First-principles data

When Al_Ni substitutional defect in amorphous Ni₅₀Ta₅₀ (arithmetic mean over sites) is calculated with RPBE on r²SCAN geometries (remark: not checked against measurements; a learned potential made the glass; only 2 sites gave a value; sites were chosen for an easy hop of the host's atom), the binding energy to a neighboring Ni vacancy (positive = attractive) is -0.12 eV and the migration barrier into a neighboring Ni vacancy is 1.48 eV.

When Cu on Ni's site in amorphous Zr61Ni39 (mean over sites) is calculated with r2SCAN (remark: not checked against measurements; a learned potential made the glass; only 2 sites gave a value; sites were chosen for an easy hop of the host's atom), the binding energy to a neighboring Ni vacancy (positive = attractive) is -0.10 eV and the migration barrier into a neighboring Ni vacancy is 0.15 eV.

When W on Ni's site in amorphous Ni50Ta50 (mean over sites) is calculated with RPBE on r²SCAN geometries (remark: not checked against measurements; a learned potential made the glass; only 2 sites gave a value; sites were chosen for an easy hop of the host's atom), the binding energy to a neighboring Ni vacancy (positive = attractive) is 0.18 eV.